formula  case  method  remark  thermochemical threshold Eth(0 K) [eV]
gas-phase dissociative electron attachment e⁻ + GeCl4(PMe3) → GeCl3(PMe3) + Cl⁻  -  r2SCAN-D4//ωB97X-D3(BJ)  not checked against measurements  -0.45
gas-phase dissociative ionization e⁻ + Cu(acac)(PF3) → Cu(acac) + PF3⁺ + 2 e⁻  acac: acetylacetonato  PBE0-D3(BJ)//ωB97X-D3(BJ)  not checked against measurements  12.66
the gas-phase ion-pair formation e⁻ + RuH(CO)3 → RuH(CO)2⁻ + CO⁺ + e⁻  -  B2GP-PLYP-D3(BJ)//ωB97X-D3(BJ)  not checked against measurements  13.53
the gas-phase dissociative ionization e⁻ + i-C3F7CN → CF3CF(CF2)CN⁺ + F + 2 e⁻  parent molecule: heptafluoroisobutyronitrile  ωB97M-V//ωB97X-D3(BJ)  -  14.44
the gas-phase ion-pair formation e⁻ + GeMe(OH) → Ge(OH)⁺ + CH3⁻ + e⁻  -  PBE0-D3(BJ)//ωB97X-D3(BJ)  not checked against measurements  9.71
gas-phase dissociative electron attachment e⁻ + WO2Me2 → W(O)Me2 + O⁻  -  r2SCAN-D4//ωB97X-D3(BJ)  not checked against measurements; a ground state's spin is unsure  6.44
e + GeOF2 → F + GeOF+ + 2e (dissociative ionization, gas phase)  -  r2SCAN-D4//ωB97X-D3(BJ)  not checked against measurements  14.82
the gas-phase dissociative ionization e⁻ + BH2(CO) → BH(CO)⁺ + H + 2 e⁻  -  ωB97M-V//ωB97X-D3(BJ)  not checked against measurements  13.03
gas-phase ion-pair formation e⁻ + dmbd → CH3C(CH2)C(CH2)2⁺ + H⁻ + e⁻  parent molecule: 2,3-dimethyl-1,3-butadiene  CCSD(T)//ωB97X-D3(BJ)  not checked against measurements  10.91
gas-phase dissociative electron attachment e⁻ + Si(NMe2)3(OEt) → Si(NMe2)2(OEt)⁻ + NMe2  -  r2SCAN-D4//ωB97X-D3(BJ)  not checked against measurements  2.89
gas-phase dissociative ionization e⁻ + AlMe2(GeH3) → AlMe(GeH3)⁺ + CH3 + 2 e⁻  -  ωB97M-V//ωB97X-D3(BJ)  not checked against measurements  9.64
gas-phase dissociative ionization e⁻ + Si(SiMe3)Cl2 → SiCl2⁺ + SiMe3 + 2 e⁻  -  r2SCAN-D4//ωB97X-D3(BJ)  not checked against measurements  11.25